Calculated properties

## c-boron nitride, complex of a C substitutional on N and a B vacancy defect, charge -1, spin 1/2, about Cs symmetry, nucleus: B with 4 N at 1.52 to 1.59 Å, 1.52 Å from the atom with the most spin, mean of 2 alike, the lower in isotropic coupling's size of 2 such
PBEsol on HSE06 geometries results
¹¹B Fermi contact term A$_{iso}$: -7.44 MHz
axial part b of the boron-11 hyperfine tensor (where A∥ = a + 2b): 2.18 MHz
e²qQ/h for ¹¹B: -0.56 MHz
∫(ρ↑ − ρ↓) dV over the atom's Voronoi cell: 0.004 electrons